Computed values

Q: What does DFT (PBE) give for ordered Hf₀.₅Zr₀.₅N [P-6m2] (remark: doubtful)?
A: The mean Fermi velocity is 4.713 10⁵ m/s.

Q: What does r2SCAN meta-GGA give for γ-iron (remark: not the ground state)?
A: The density of states within about 0.2 eV of the Fermi level is 0.743 states/eV per atom, the mean Fermi velocity is 4.414 10⁵ m/s, the spin polarisation near the Fermi level is -65.22 % and the largest spin moment on one atom is 2.734 μB.
In the lab, Fe (Fm-3m) shows an ordered moment of 0.7 μB (fcc, for Fe, metastable fcc phase).

Q: What does PET-OMat-S (machine-learned potential) give for Ag3Cu3Sn2 [Pm] (-1% biaxial strain in the (001) plane)?
A: The energy relative to the unstrained cell is 0.779 meV/atom and the mean in-plane stress, positive in tension is -0.717 GPa.

Task: estimate the HSE06@PBE result for potassium hexabromoselenate (K₂SeBr₆) [Fm-3m] (at p = 3 GPa).
Answer: computed band gap 2.12 eV

Q: What does DFT (PBE) give for zinc-blende gallium arsenide?
A: The shear modulus (Hill average) is 39.66 GPa, the Young's modulus (Hill average) is 98.13 GPa and the energy relative to the wurtzite structure is -12.22 meV/atom.
In experiments on it, the shear modulus is 46.6 GPa and the Young's modulus is 118 GPa.

Task: estimate the RPBE result for Tl2MnGeTe4 [I-42m] (+2.4% biaxial strain in the (001) plane).
Answer: net magnetic moment 0.00 μB per atom

Q: What does SCAN give for CuAl2-type dimolybdenum boride?
A: The density of states within about 0.2 eV of the Fermi level is 0.635 states/eV per atom.

Task: estimate the DFT (PBEsol) result for tantalum trialuminide (TaAl₃) [Cmmm] (remark: without LO-TO splitting).
Answer: highest zone-center phonon frequency 353 cm⁻¹

Q: What does rVV10 give for cubic perovskite CaHfO3 [Pm-3m]?
A: The computed smallest direct gap is 3.955 eV.

Task: estimate the DFT (PBEsol) result for Sc2GaAlO6 [R3].
Answer: mean electron effective mass 0.70 electron masses

Task: estimate the DFT (PBE) result for B2 CoTi [Pm-3m].
Answer: volume 13.2 Å³ per atom

Task: estimate the PET-MAD-S 1.6 (machine-learned potential) result for SnPbSi [Cm].
Answer: shear modulus (Hill average) 21.60 GPa and Young's modulus (Hill average) 56.11 GPa